Calculated properties

Q: What does r2SCAN give for chlorine trapped by the nickel vacancy in nickel monosilicide in Pnma, orthorhombic (Cl next to 5 Ni and 1 Si, one Si atom moved from its own site to a site of Ni) (remark: not checked against measurements; the small cell strains the interstitial, raising its energy)?
A: The vacancy trapping energy of interstitial chlorine neglecting zero-point energy (positive when trapping is favorable) is 2.08 eV and the vacancy trapping energy of interstitial chlorine with zero-point correction (positive when trapping is favorable) is 2.07 eV.

Q: What does PBEsol on rescaled r2SCAN geometries give for chlorine trapped by the aluminum vacancy in OsAl in Pm-3m, cubic (Cl next to 4 Al and 3 Os, one Os atom moved from its own site to a site of Al) (remark: not checked against measurements; the lone vacancy reconstructs, with one Os atom moved from its own site to a site of Al)?
A: The vacancy trapping energy of interstitial chlorine neglecting zero-point energy (positive when trapping is favorable) is 4.50 eV and the Cl–vacancy binding energy (relative to interstitial Cl, positive for attraction, with r2SCAN ZPE correction) is 4.53 eV.

Q: What does PBEsol on rescaled r2SCAN geometries give for chlorine trapped by the aluminum vacancy in Mo3Al in Pm-3n, cubic (Cl next to 11 Mo) (remark: not checked against measurements)?
A: The vacancy trapping energy of interstitial chlorine neglecting zero-point energy (positive when trapping is favorable) is 5.61 eV and the Cl–vacancy binding energy (relative to interstitial Cl, positive for attraction, with r2SCAN ZPE correction) is 5.65 eV.

Task: estimate the r2SCAN+rVV10 on rescaled r2SCAN geometries result for vacancy-trapped chlorine in elemental tantalum in Im-3m, cubic (Cl next to 5 Ta) (remark: not checked against measurements).
Answer: vacancy trapping energy of interstitial chlorine neglecting zero-point energy (positive when trapping is favorable) 3.13 eV and Cl–vacancy binding energy (relative to interstitial Cl, positive for attraction, with r2SCAN ZPE correction) 3.15 eV

Q: What does r2SCAN+rVV10 on rescaled r2SCAN geometries give for vacancy-trapped chlorine in iridium in Fm-3m, cubic (Cl next to 9 Ir) (remark: not checked against measurements; the small cell strains the interstitial, raising its energy)?
A: The vacancy trapping energy of interstitial chlorine neglecting zero-point energy (positive when trapping is favorable) is 5.74 eV and the Cl–vacancy binding energy (relative to interstitial Cl, positive for attraction, with r2SCAN ZPE correction) is 5.80 eV.

Task: estimate the PBEsol on rescaled r2SCAN geometries result for chlorine trapped by the cobalt vacancy in cobalt monoaluminide in Pm-3m, cubic (Cl next to 8 Al and 5 Co) (remark: not checked against measurements; run without spin, though r2SCAN would give the crystal moments; the small cell strains the interstitial, raising its energy).
Answer: vacancy trapping energy of interstitial chlorine neglecting zero-point energy (positive when trapping is favorable) 3.75 eV and Cl–vacancy binding energy (relative to interstitial Cl, positive for attraction, with r2SCAN ZPE correction) 3.79 eV

Q: What does r2SCAN give for chlorine trapped by the nitrogen vacancy in tantalum heminitride in P-31m, trigonal (the lowest of the inequivalent N sites, Cl next to 6 Ta) (remark: not checked against measurements; the lowest interstitial has a host atom off its site, which may take a high barrier to reach)?
A: The vacancy trapping energy of interstitial chlorine neglecting zero-point energy (positive when trapping is favorable) is 2.49 eV and the vacancy trapping energy of interstitial chlorine with zero-point correction (positive when trapping is favorable) is 2.48 eV.

Task: estimate the PBEsol on rescaled r2SCAN geometries result for chlorine trapped by the aluminum vacancy in platinum dialuminide in Fm-3m, cubic (Cl next to 4 Pt and 6 Al) (remark: not checked against measurements; a lower, broken-up form of the interstitial isn't counted).
Answer: vacancy trapping energy of interstitial chlorine neglecting zero-point energy (positive when trapping is favorable) 2.57 eV and Cl–vacancy binding energy (relative to interstitial Cl, positive for attraction, with r2SCAN ZPE correction) 2.57 eV

Q: What does RPBE on rescaled r2SCAN geometries give for vacancy-trapped chlorine in platinum in Fm-3m, cubic (Cl next to 9 Pt) (remark: not checked against measurements; run without spin, though r2SCAN would give the crystal moments; the small cell strains the interstitial, raising its energy)?
A: The vacancy trapping energy of interstitial chlorine neglecting zero-point energy (positive when trapping is favorable) is 3.02 eV and the Cl–vacancy binding energy (relative to interstitial Cl, positive for attraction, with r2SCAN ZPE correction) is 3.06 eV.

Task: estimate the PBEsol on rescaled r2SCAN geometries result for chlorine trapped by the silicon vacancy in ruthenium monosilicide in Pm-3m, cubic (Cl next to 8 Ru and 6 Si) (remark: not checked against measurements; the small cell strains the interstitial, raising its energy).
Answer: vacancy trapping energy of interstitial chlorine neglecting zero-point energy (positive when trapping is favorable) 5.45 eV and Cl–vacancy binding energy (relative to interstitial Cl, positive for attraction, with r2SCAN ZPE correction) 5.46 eV